Calculated properties

α-cristobalite SiO2(101) surface with 4.9 single silanol groups/nm², reaction O-SiF3* + H2O → O-SiF2(OH)* + HF (co-reactant's ligand exchange; following O-H* + SiF4 → O-SiF3* + HF; the grafted Si is bonded to one O of the surface), 1.63 nm² cell
functional: r2SCAN+rVV10
energy of the slab's highest occupied state with respect to vacuum after reaction and desorption of any gaseous byproduct: -8.20 eV
lowest unoccupied energy level of the product slab with respect to vacuum, without any gaseous by-product: -1.66 eV
change in outward dipole moment per cell from the pre-reaction to the post-reaction surface (any gaseous product removed): -0.07 e Å